Calculated properties

According to r2SCAN, AgZn2GaTe4 (I-42m) has a density ρ of 5.74 g/cm3, an energy relative to competing phases of 5 meV/atom and a cohesive energy per atom of 2.67 eV atom⁻¹.
At the HSEsol level, Pb16PdZr3Ti12O48 (Pm) shows a V/N of 13.0 Å³/atom.
At the G0W0@r2SCAN level, Tl2Si4O9 (P63/m) shows a calculated Eg^G₀W₀ of 5.72 eV.
According to r2SCAN, CsZr4O3N3 (P2_1/m) has a G of 33 GPa and a modulus of elasticity of 88 GPa.